DFT results

Crystal  Symmetry  Case  Method  Remark  Result
PdCuZnAl  F-43m  (110) surface, 6.3 Å film  HSE  doubtful: the k-mesh, or the interpolation on it, may be too coarse  density of states within about 0.2 eV of the Fermi level 0.278 states/eV per atom
CuB₂C₈N₈  C2/m, monoclinic  sheet, N = 2 layers  rVV10  -  electron affinity 8.1 eV
ordered Ga₀.₅Al₁.₅NP  Cm, monoclinic  (010) face, 8.6 Å thick layer  GGA-PBEsol  -  calculated band gap 1.1 eV
MoNi₃  P6₃/mmc, hexagonal  tungsten on the molybdenum site (W_Mo), substitution level 1/6  AM05  doubtful: it includes the strain energy of another functional's geometry  substitution energy 0.0 eV
MnSn₂SbO₈  Cmmm, orthorhombic  bismuth on the tin site (Bi_Sn), substitution level 1/4  PBEsol+DMFT  -  largest lasting moment of a d shell in the paramagnet 3.953 μB; largest instantaneous moment of a d shell 4.035 μB
PdFe5Pt  Cm  -  SevenNet-0 (machine-learned potential)  doubtful: the cell and its end members may not have kept one structure  energy of mixing from PdPt6 and PdFe6 in the C2/m structure -112.1 meV/atom
CoVO₄  Cmcm, orthorhombic  (100) face, 8.1 Å thick layer  GGA-PBEsol  doubtful  largest spin moment on one atom 0.609 μB
TaSn₄Se₁₀  P3̄m1, trigonal  niobium on the tin site (Nb_Sn) (site 2 of 2), substitution level 1/12  rVV10  -  density of states within about 0.4 eV of the Fermi level 0.276 states/eV per atom
In₄GaNAs₄  I4̄, tetragonal  neutral indium-on-arsenic antisite defect (In_As), 30 atoms per supercell  r²SCAN  -  mean outward shift of the defect site's first shell of neighbours 0.124 Å; largest shift of a host atom 0.275 Å
WRuB4  P-6m2  V substituting for W, 1 in 4  GGA-PBEsol  -  substitution energy 0.0 eV
Nb3MoAl2C2  P3m1  (11-20) surface, 6.1 Å film  r²SCAN  -  surface energy 2.7 J/m²
Ti₃FePd₁₂  P6̄m2, hexagonal  neutral titanium-site vacancy (V_Ti) (site 1 of 2), 48 atoms per supercell  GGA-PBEsol  -  mean outward shift of the defect site's first shell of neighbours 0.011 Å; largest shift of a host atom 0.042 Å
V₂CrPd  Ama2, orthorhombic  -  GGA-PBEsol  -  formation energy 0.0 eV per atom
Ca₃AlO  Pm3̄m, cubic  tantalum on the calcium site (Ta_Ca), substitution level 1/24  GGA-PBEsol  doubtful  density of states within about 0.4 eV of the Fermi level 0.473 states/eV per atom
Ni₅Cu  P4/mmm, tetragonal  (101) face, 7.2 Å thick layer  HSE  -  calculated band gap 0.0 eV
Au₂Zn₂Al  P2/c, monoclinic  -  GGA-PBEsol  -  density of states within about 0.4 eV of the Fermi level 0.280 states/eV per atom
Mg₂GaSbN₄  Pmn2₁, orthorhombic  gold on the magnesium site (Au_Mg), substitution level 1/8  LDA  -  net spin moment of the cell 0.997 μB; largest spin moment on one atom 0.295 μB
TiPt₃S₃Te₃Se₂  Cm, monoclinic  -  EV93  -  density of states within about 0.4 eV of the Fermi level 0.207 states/eV per atom
ordered Mg₀.₂₅Cd₀.₇₅Se₀.₂₅Te₀.₇₅  P3m1, trigonal  -  CAM-B3LYP  -  calculated widest gap near the Fermi level 3.781 eV; calculated gap between filled and empty levels 3.781 eV
Rb₂Sb₂Al₂O₇  P3̄m1, trigonal  (101̄0) face, 14.8 Å thick layer  HSEsol  -  calculated smallest direct gap 0.751 eV
PdPt₃In₄  Im3̄m, cubic  -  r²SCAN  -  density of states within about 0.4 eV of the Fermi level 0.320 states/eV per atom; energy of mixing from PdIn and PtIn in the Pm-3m structure -6.843 meV/atom
GaS  R3̄m, rhombohedral  titanium on the gallium site (Ti_Ga), 25% Ti doping  r2SCAN+D3(BJ)  doubtful: the moment doesn't fit the electron count, so bands are partly filled on this k-mesh  net spin moment of the cell 0.714 μB; largest spin moment on one atom 0.462 μB
Pd₅AuCu₂  I4/mmm, tetragonal  neutral gold-site vacancy (V_Au), 32-atom supercell, referenced to the pure elements  vdW-DF2  doubtful: it includes the strain energy of another functional's geometry  formation energy -0.4 eV
NpAsS  P4/nmm, tetragonal  -  LDA  -  formation energy -1.0 eV per atom